Simulation summary

Q: What does DFT-PBEsol give for substitutional Ta on Si sites at the (131) twin boundary in C54 TiSi$_{2}$ (1.37 solute atoms per nm², with a the shortest axis and c the longest) (remark: not checked against measurements)?
A: The segregation energy from the same sort of site in bulk TiSi2 (negative if bound) (most stable site) is -0.99 eV.